Calculated properties

According to transition-state theory on optB88-vdW//r²SCAN+rVV10, the reaction [C5H7O2]* + HfCp2Cl2 → Cl* + [C5H7O2]Hf(C5H5)2Cl (HfCp2Cl2 = dichlorobis(cyclopentadienyl)hafnium) at a full inhibitor layer of acetylacetone (enol) (bound by Hacac + NH2* → C5H7O2* + NH3; 3.4 per nm²) on amorphous Si3N4 with 4.3 NH2 and 4.3 NH per nm² (1.16 nm² cell, gas at 10 Pa) (remark: not checked against measurements; from a constrained structure, not a true saddle; its edge-sharing tetrahedra may be unusually reactive; one patch of a glass that a learned potential made; the final products' energy is unknown; the slab has a lower form; with estimated vibrations) has a log10(r_net / s⁻¹) per site at 150 °C, competing reactions neglected of -59.5, a log10(r_net / s⁻¹) per site at 250 °C, competing reactions neglected of -48.6 and a log10(r_net / s⁻¹) per site at 350 °C, competing reactions neglected of -41.2. According to PBE0-D3(BJ)/SMD//B3LYP-D4, H3PO4-assisted hydrolysis of the Si–N bond in the SiCN cluster model Si(CH3)(OH)2-NHSiH3 in aqueous solution (plus 3 explicit H2O, etchant conc. 1 M, proceeding associatively) (remark: this method missed its lab check) has a Gibbs free energy of the reactant complex relative to the separated reactants at 25 °C of 5.7 kJ mol⁻¹, a Gibbs free energy of the first transition state (Si-O bond formation) relative to the separated reactants at 25 °C of 44.5 kJ mol⁻¹, a relative Gibbs energy of the intermediate adduct (25 °C, separated reactants taken as zero) of 33.5 kJ mol⁻¹, a relative Gibbs energy of TS2 (Si-N cleavage and H transfer, 25 °C, separated reactants = 0) of 36.2 kJ mol⁻¹ and a relative Gibbs energy of the post-reaction complex (25 °C, separated reactants as zero) of -25.5 kJ mol⁻¹. At the r²SCAN-D4/SMD//B3LYP-D4 with no outer waters level, the aqueous conversion of [HfF2(H2O)6]²⁺ (dodecahedral, singlet) to [HfF2(H2O)5]²⁺ (capped trigonal prismatic, singlet) (balancing H2O in the liquid state) (remark: not checked against measurements) shows a ΔG°(25 °C) of 6.5 kJ mol⁻¹. According to harmonic transition-state theory on r²SCAN+rVV10//rev-vdW-DF2, the surface reaction COH_ads → OH_ads + C_ads over W(110) (remark: the same calculation in rev-vdW-DF2 missed its lab check on barriers) has a decadic logarithm of the forward rate coefficient in s⁻¹ at 200 °C of 4.8, a decadic logarithm of the forward rate coefficient in s⁻¹ at 300 °C of 6.2, a decadic logarithm of the forward rate coefficient in s⁻¹ at 400 °C of 7.1 and a lg(k_rev/s⁻¹) at 300 °C, site-normalised, unit coverages of -6.4. At the r²SCAN+rVV10 level, a C atom (in a molecule with no bond to the surface; bonded to 2 O and C) of intact adsorbed acetic acid on low-cristobalite SiO2 (101) facet terminated by single silanols at 4.9/nm² (surface concentration Γ = 0.61 nm⁻²) shows a distance from C to its nearest bonded O neighbour of 1.23 Å, a maximum C–O bond length of 1.31 Å, a bond length d(C-C) of 1.49 Å and a z − z(top heavy atom of the adsorbate-free surface) of 1.8 Å. At the HSE06 + Boltzmann transport with a constant mean free path level, tetragonal Lu2Ni2In (#127) (DFT-r2SCAN optimised crystal structure) (remark: the same calculation in r2SCAN missed its lab check) shows an apparent charge-carrier density from the modulus of the mean Hall constant at 295 K of 11.1 ×10²² cm⁻³ and a μ_H(295 K) per nm of mean free path of 0.282 cm²/(V s). According to r²SCAN+rVV10, Hf(MeCp)2Me(OMe) adsorbed on bare Cu(111) (molecular adsorbate, areal density 0.67 nm⁻²) has a shortest interfacial H-Cu bond, adsorbate H to substrate Cu of 1.97 Å, a largest change in d(Hf–C) from the free to the adsorbed molecule of 0.024 Å and a largest change in d(C–H) from the free to the adsorbed molecule of 0.017 Å. According to HSE06 on r²SCAN+rVV10 geometries, defect pyrochlore CaZrO3 (stress-free, space group Fd-3m) (remark: not checked against measurements; the defect-pyrochlore cell is probably only metastable; the defect-pyrochlore cell's phonons weren't tested) has a calculated E_g of 1.63 eV. At the r²SCAN-D4//ωB97X-D3(BJ) level, cleavage of the BF2–Br bond in gas-phase BF2Br (remark: not checked against measurements) shows a 0 K bond dissociation energy of 4.33 eV. At the ωB97M-V//ωB97X-D3(BJ) level, the vapor-phase oxidative addition of H2O at the metal center of Ru(dmbd)(CO)2 leading to RuH(dmbd)(OH)(CO)2 (dmbd: 2,3-dimethylbutadiene) (remark: this method missed its lab check on activation energies; part of the path wasn't followed, so the barrier may be higher) shows an activation enthalpy ΔH‡ at 298 K for the singlet pathway from isolated reactants of 89.1 kJ mol⁻¹. At the r2SCAN meta-GGA level, cubic C (#227) (relaxed [100] tensile loading at a fixed hydrostatic pressure of 4 GPa, with the pressurized crystal as the stress and strain reference) shows an enthalpy change ΔH at a tensile strain of 1% of 1.9 meV per atom, an enthalpy change ΔH at a tensile strain of 2.5% of 11.8 meV per atom, an enthalpy change ΔH at a tensile strain of 5% of 46.5 meV per atom, an enthalpy change ΔH at a tensile strain of 7.5% of 102.9 meV per atom, an enthalpy change ΔH at a tensile strain of 10% of 179.7 meV per atom and an enthalpy change ΔH at a tensile strain of 12.5% of 275.2 meV per atom. At the rev-vdW-DF2 on r²SCAN+rVV10 geometries level, one HF molecule in hydrogenated a-C containing 36 atom % H (C96H54 supercell) (deepest energy well in a single cell, centered 2.1 Å from the closest atom of the undisturbed matrix, with a closest contact of 1.95 Å between H and C) (remark: not checked against measurements; the glass is a bond-switching model) shows a ΔE_sol (free gas → dissolved state, negative if exothermic) of -0.39 eV.